Calculated properties

PBEsol gives Mg4Si3GeN8 (space group P1) a static relative permittivity of 8.9.
r2SCAN gives GaInZn₄O₇ (space group P6₃/mmc) (+3% [1-100] uniaxial strain) a static relative permittivity of 10.4.